DFT results

Within mBJ, ScGa₂In₃N₆ (space group C2/m) (uniaxial [001] strain of +2%) is found to have a hole mass (harmonic mean over directions) of 0.709 m_e.
Al₈AsPSb₆ (space group Amm2) (strained +3.6% in shear between [001] and [100]) was studied in LDA (remark: doubtful), where its hole mass (harmonic mean over directions) equals 0.343 m_e.